Calculated properties

When the gas-phase dissociative electron attachment e⁻ + BH2(NiPr2) → BH2⁻ + NiPr2 is calculated with ωB97M-V//ωB97X-D3(BJ) (remark: not checked against measurements; a ground state's spin is unsure), the minimum energy thermochemically required for the reaction at 0 K is 5.36 eV.

We ran CCSD(T)//ωB97X-D3(BJ) on the gas-phase dissociative electron attachment e⁻ + AlMe2(NC4H8) → AlMe2⁻ + NC4H8 (ligand: pyrrolidino) (remark: not checked against measurements) and found that its minimum energy thermochemically required for the reaction at 0 K is 3.14 eV.

We ran ωB97M-V//ωB97X-D3(BJ) on the gas-phase ion-pair formation e⁻ + Co(CO)2(NO)(thf) → Co(CO)(NO)(thf)⁻ (as loosely held pieces) + CO⁺ + e⁻ (thf: tetrahydrofuran) (remark: not checked against measurements; spin-contaminated) and found that its minimum energy thermochemically required for the reaction at 0 K is 14.36 eV.

We ran ωB97M-V//ωB97X-D3(BJ) on the gas-phase dissociative ionization e⁻ + NiCl2(tmeda) → NiCl2⁺ + tmeda + 2 e⁻ (tmeda: tetramethylethylenediamine) (remark: not checked against measurements; a ground state's spin is unsure; spin-contaminated) and found that its minimum energy thermochemically required for the reaction at 0 K is 13.78 eV.

When the gas-phase dissociative electron attachment e⁻ + TaCl3(OMe) → TaCl3 + OCH3⁻ is calculated with CCSD(T)//ωB97X-D3(BJ) (remark: not checked against measurements; a ground state's spin is unsure), the minimum energy thermochemically required for the reaction at 0 K is 2.98 eV.

We ran B2GP-PLYP-D3(BJ)//ωB97X-D3(BJ) on the gas-phase dissociative electron attachment e⁻ + SeH(NHtBu) → Se(NHtBu)⁻ + H (remark: not checked against measurements) and found that its minimum energy thermochemically required for the reaction at 0 K is 1.30 eV.

We ran B2GP-PLYP-D3(BJ)//ωB97X-D3(BJ) on the gas-phase ion-pair formation e⁻ + YH(tBu)2 → Y(tBu)2⁺ (rearranged) + H⁻ + e⁻ (remark: not checked against measurements) and found that its minimum energy thermochemically required for the reaction at 0 K is 7.34 eV.

When the gas-phase dissociative ionization e⁻ + Ru(CO)4(py) → Ru(CO)4⁺ + pyridine + 2 e⁻ (py: pyridine) is calculated with PBE0-D3(BJ)//ωB97X-D3(BJ) (remark: not checked against measurements), the minimum energy thermochemically required for the reaction at 0 K is 8.53 eV.